First-principles data

Q: What does r2SCAN with hybrid band edges give for an a-Er₀.₅Zn₀.₅O₀.₉₁N₀.₂₃/GaN stack (remark: a learned potential made the glass; 4f levels left out)?
A: The valence-edge offset (barrier for holes) is -0.154 eV.

Q: What does r2SCAN+rVV10 with HSE06 band edges give for PbSe(100) with an YB₂(101̄1) overlayer (remark: this method failed a lab check: a barrier's change between two metals on one substrate)?
A: The Schottky barrier Φ_p is 0.670 eV.

Task: estimate the r2SCAN+rVV10 result for P4/nmm Ta2Se(001) on F-43m ZnSe(110).
Answer: shortest nearest-neighbor distance across the interface 3.46 Å and interface dipole (ID) -0.127 eV

Q: What does r2SCAN+rVV10 give for tetragonal MoO₂(101) covered by Rh(110), fit 3?
A: The work of separation W_sep is 3.18 J/m^2 and the shortest nearest-neighbor distance across the interface is 1.96 Å.

Task: estimate the HSE06+SOC result for the In₀.₉₃₇₅Al₀.₀₆₂₅As₀.₈₇₅Sb₀.₁₂₅/In₀.₈₁₂₅Al₀.₁₈₇₅As₀.₅Sb₀.₅ heterojunction, coherently strained to (001)-oriented GaSb.
Answer: ΔE_c (In₀.₈₁₂₅Al₀.₁₈₇₅As₀.₅Sb₀.₅ relative to In₀.₉₃₇₅Al₀.₀₆₂₅As₀.₈₇₅Sb₀.₁₂₅) 0.433 eV, ΔE_v (In₀.₉₃₇₅Al₀.₀₆₂₅As₀.₈₇₅Sb₀.₁₂₅ relative to In₀.₈₁₂₅Al₀.₁₈₇₅As₀.₅Sb₀.₅) -0.250 eV, calculated bandgap of In₀.₉₃₇₅Al₀.₀₆₂₅As₀.₈₇₅Sb₀.₁₂₅ 0.250 eV and calculated bandgap of In₀.₈₁₂₅Al₀.₁₈₇₅As₀.₅Sb₀.₅ 0.433 eV

Task: estimate the r2SCAN+rVV10 result for bcc W(111) covered by Bi₃Se₄(0001), fit 4.
Answer: work of separation W_sep 2.78 J/m^2, shortest nearest-neighbor distance across the interface 2.51 Å and contact potential across the interface 0.725 eV

Q: What does HSE06 with r2SCAN's spin-orbit shift give for a MoSeS/MoₓW₁₋ₓSe₂ (x = 0.5) heterobilayer?
A: The calculated bandgap of Mo₀.₅W₀.₅Se₂ is 1.76 eV and the calculated bandgap of MoSeS is 1.94 eV.

Task: estimate the HSE06 with r2SCAN's spin-orbit shift result for a ZrSSe/PtTeSe heterobilayer.
Answer: calculated bandgap of PtTeSe 1.13 eV and calculated bandgap of ZrSSe 1.38 eV

Task: estimate the DFT-r2SCAN result for rhombohedral TiTaC₂ [R3̄m].
Answer: modulus of rigidity (G) 223 GPa and modulus of elasticity 536 GPa

Q: What does r2SCAN+rVV10 give for Au(100) covered by V₃Si(100)?
A: The work of separation W_sep is 3.48 J/m^2, the shortest nearest-neighbor distance across the interface is 2.56 Å and the contact potential across the interface is -1.48 eV.

Q: What does r2SCAN+rVV10 with HSE06 band edges give for ZnSb₂O₆(101) on top of Si₂N₂O(110)?
A: The ΔE_v (ZnSb₂O₆ relative to Si₂N₂O) is -1.47 eV and the ΔE_c (ZnSb₂O₆ relative to Si₂N₂O) is -5.30 eV.

Task: estimate the DFT-r2SCAN result for the SiGe(110)–V interface.
Answer: specific interfacial energy 0.221 J/m^2

Task: estimate the r2SCAN+rVV10 with HSE06 band edges result for ZrS3 on MgAl2Se4.
Answer: ΔE_c (ZrS₃ relative to MgAl₂Se₄) -1.28 eV

Task: estimate the r2SCAN+rVV10 with HSE06 band edges result for ScAl₃N₄(010) [wurtzite (11-20)] with a PdCu₃(110) overlayer (remark: this method failed a lab check: a barrier's change between two metals on one substrate).
Answer: Schottky barrier Φ_n 2.65 eV and Schottky barrier Φ_p 2.39 eV

Task: estimate the r2SCAN+rVV10 result for MgSe₂(110) covered by Rh(110) (remark: this method failed a lab check: work of separation).
Answer: work of separation W_sep 2.88 J/m^2

Q: What does r2SCAN+rVV10 with HSE06 band edges give for PbTi₃O₇(100) on top of CuInS₂(110)?
A: The ΔE_v (PbTi₃O₇ relative to CuInS₂) is -1.39 eV and the ΔE_c (PbTi₃O₇ relative to CuInS₂) is 0.705 eV.

Task: estimate the r2SCAN+rVV10 with HSE06 band edges result for F-43m ZnSe(100) on P4/nmm LaSF(001).
Answer: ΔE_v (ZnSe relative to LaSF) 1.43 eV and ΔE_c (ZnSe relative to LaSF) 1.42 eV

Q: What does r2SCAN+rVV10 with HSE06 band edges give for I41/amd YVO4(100) on P63/mmc MoTe2(0001)?
A: The ΔE_v (YVO₄ relative to MoTe₂) is -3.37 eV and the ΔE_c (YVO₄ relative to MoTe₂) is -0.121 eV.

Q: What does r2SCAN+rVV10 give for CaO(100) covered by Ag(111) (remark: this method failed a lab check: work of separation)?
A: The work of separation W_sep is 0.737 J/m^2.

Q: What does r2SCAN+rVV10 with HSE06 band edges give for ZnSnP₂(100) on top of Cu₂ZnSnS₄(100)?
A: The ΔE_v (ZnSnP₂ relative to Cu₂ZnSnS₄) is 0.0286 eV and the ΔE_c (ZnSnP₂ relative to Cu₂ZnSnS₄) is 0.416 eV.

Task: estimate the DFT-r2SCAN result for orthorhombic Ga₂GeO₅ [Pnnm].
Answer: V/N 12 Å³/atom

Task: estimate the r2SCAN+rVV10 result for MgF₂(110) covered by BaGeO₃(001), fit 2.
Answer: work of separation W_sep 0.654 J/m^2, shortest nearest-neighbor distance across the interface 2.00 Å and interface dipole (ID) -1.68 eV

Task: estimate the r2SCAN+rVV10 with HSE06 band edges result for Pnna BiNbO4(110) on C2/c BiVO4(11-1), fit 2.
Answer: ΔE_v (BiNbO₄ relative to BiVO₄) -0.435 eV and ΔE_c (BiNbO₄ relative to BiVO₄) 0.567 eV

Q: What does r2SCAN+rVV10 give for Pa-3 MgTe2(110) on F-43m InP(110)?
A: The work of separation W_sep is 0.768 J/m^2, the shortest nearest-neighbor distance across the interface is 2.49 Å and the interface dipole (ID) is -0.117 eV.